Task: estimate the PBEsol+DMFT result for boron-site manganese in cubic AsB (substitution level 1/27).
Answer: largest lasting moment of a d shell in the paramagnet 4.035 μB and largest instantaneous moment of a d shell 4.169 μB

Task: estimate the PBEsol+DMFT result for a neutral arsenic vacancy in AsMnOZn (space group #129) (32-atom supercell).
Answer: largest lasting moment of a d shell in the paramagnet 4.663 μB and largest instantaneous moment of a d shell 4.697 μB

Q: What does PBEsol+DMFT give for the (11-20) surface of CsMoTeO6 (space group P312) (5.4 Å film)?
A: The largest lasting moment of a d shell in the paramagnet is 0.260 μB, the largest instantaneous moment of a d shell is 1.603 μB and the mass enhancement of the quasiparticles is 1.416.

Q: What does PBEsol+DMFT give for the (100) surface of C3Ti2V (space group #139) (t_film = 6.0 Å)?
A: The largest lasting moment of a d shell in the paramagnet is 0.204 μB, the largest instantaneous moment of a d shell is 1.740 μB and the mass enhancement of the quasiparticles is 1.138.

Q: What does PBEsol+DMFT give for CuHf3Te2Ti3 (space group #189)?
A: The largest lasting moment of a d shell in the paramagnet is 0.173 μB, the largest instantaneous moment of a d shell is 1.666 μB and the mass enhancement of the quasiparticles is 1.142.

Q: What does PBEsol+DMFT give for Br substituting for S (next to 3 Nb) in NbPtS4 (space group P-3m1) (1 in 16)?
A: The largest lasting moment of a d shell in the paramagnet is 0.316 μB and the largest instantaneous moment of a d shell is 1.687 μB.

Q: What does PBEsol+DMFT give for Al2CoCu3 (space group #12)?
A: The largest lasting moment of a d shell in the paramagnet is 1.078 μB, the largest instantaneous moment of a d shell is 1.672 μB and the mass enhancement of the quasiparticles is 2.770.

Task: estimate the PBEsol+DMFT result for the (100) surface of OV (space group #129) (t_film = 7.0 Å).
Answer: largest lasting moment of a d shell in the paramagnet 0.999 μB, largest instantaneous moment of a d shell 1.913 μB and mass enhancement of the quasiparticles 1.744

Q: What does PBEsol+DMFT give for Ba3FeTa2O9 (space group P-3m1)?
A: The largest lasting moment of a d shell in the paramagnet is 3.826 μB and the largest instantaneous moment of a d shell is 3.854 μB.

Q: What does PBEsol+DMFT give for a neutral nickel-on-ruthenium antisite defect in CoNiRu2 (space group #187) (36-atom supercell)?
A: The largest lasting moment of a d shell in the paramagnet is 0.564 μB and the largest instantaneous moment of a d shell is 1.612 μB.

Task: estimate the PBEsol+DMFT result for As4NiPd3Y4 (space group #6).
Answer: largest lasting moment of a d shell in the paramagnet 0.030 μB, largest instantaneous moment of a d shell 0.969 μB and mass enhancement of the quasiparticles 1.073

Q: What does PBEsol+DMFT give for Mo substituting for Ga in rhombohedral LaGaO3 (space group R-3c) (1 in 8)?
A: The largest lasting moment of a d shell in the paramagnet is 2.654 μB and the largest instantaneous moment of a d shell is 2.851 μB.

Task: estimate the PBEsol+DMFT result for CoRh3 (space group #194).
Answer: largest lasting moment of a d shell in the paramagnet 1.088 μB and largest instantaneous moment of a d shell 1.774 μB

Q: What does PBEsol+DMFT give for a (10-10)-cut slab of Cl6LiTiTl2 (approximately 12 Å thick, indexed in the ordered unit cell, with F on the outermost Cl sites)?
A: The largest lasting moment of a d shell in the paramagnet is 0.991 μB and the largest instantaneous moment of a d shell is 1.364 μB.

Task: estimate the PBEsol+DMFT result for palladium-site cadmium in CdI2-type PdTe2 (16.7% Cd substitution).
Answer: largest lasting moment of a d shell in the paramagnet 0.029 μB and largest instantaneous moment of a d shell 0.833 μB

Task: estimate the PBEsol+DMFT result for a 2D slab of PtS6V2 (space group #12) (1L).
Answer: largest lasting moment of a d shell in the paramagnet 0.000 μB, largest instantaneous moment of a d shell 1.749 μB and mass enhancement of the quasiparticles 1.051